monoclinic Sr2FeNbO6 (space group C2/m, #12), [010] axis strained uniaxially by +2.4% / r2SCAN+rVV10 (remark: not the ground state) / maximum spin magnetic moment on a single atom 4.053 μB / ΔE vs. the undeformed cell 5.307 meV/atom / σ (uniaxial, tension positive) 5.649 GPa
orthorhombic ordered K1.75Na0.25O (space group Imm2, #44) / HSE06 hybrid DFT / computed minimum direct energy gap 1.957 eV
hexagonal W2MoSe6 (space group P-6m2, #187), biaxial ε∥ = -0.75%, (0001) plane / sX-LDA / computed minimum direct energy gap 1.663 eV
tetragonal Ce2CuO4 (space group I4/mmm, #139) / MACE-MPA-0 (machine-learned potential) / isotropic shear modulus μ (Hill approximation) 55.51 GPa / Young's modulus E in the Hill approximation 147.2 GPa / elastic stiffness constant C11 245.4 GPa / elastic stiffness constant C12 147.4 GPa / elastic stiffness constant C13 72.78 GPa / elastic stiffness constant C33 210.6 GPa